{"formula": "orthorhombic ZnSnAsP", "sg": "I2_12_12_1", "xc": "harmonic phonons in HSE06 (as a correction to r²SCAN's)", "HSE06 rms displacement of Sn along one axis at 298 K [Å]": 0.092, "centroid of the Sn partial vibrational density of states (VDOS) in HSE06 [1/cm]": 140}